{"compound": "ordered GaP0.5As0.5", "space_group": "Pmc2_1, no. 26", "system": "V(P)^0 (site 1 of 2), 32-atom simulation cell, with respect to the elemental phases", "method": "r2SCAN+D4", "remark": "doubtful: it includes the strain energy of another functional's geometry", "formation energy E_f [eV]": 3.68}